Simulation summary

bare molybdenum(110) versus amorphous TiO2, OH coverage 4.1 nm⁻², initial uptake of MoO2Cl2 with no inhibitor, p_precursor = 10 Pa; transition-state theory on optB88-vdW//r²SCAN+rVV10 (no better than guessing on published processes) (remark: r2SCAN+rVV10 missed its lab check on sticking probabilities; first steps on ideal surfaces, not a film's selectivity; one patch of a glass that a learned potential made; this approach missed its lab check on selectivity; uptake on Mo(110) may be too high; uptake on TiO2 may be too high); log10 of the Mo(110)/TiO2 uptake rate ratio at 250 °C: 0.0; log10 of the Mo(110)/TiO2 uptake rate ratio at 400 °C: 0.0; log10 of the Mo(110)/TiO2 uptake rate ratio at 550 °C: 0.3